Compound  Case  Theory  Remark  +2/+1 trap level above the valence band edge of 4H-SiC [eV]
interstitial C near the interface of SiO2 on the polar faces of 4H-SiC  Δz = 6.8 Å into 4H-SiC from interface 1 (SiO2 on the (0001) Si face), bonded to 1 C + 2 Si when q = +2 and to 1 C + 3 Si when q = -2  r2SCAN meta-GGA  one site in one model; a lower state of another sort isn't counted; the same calculation in HSE06 missed its lab check  0.62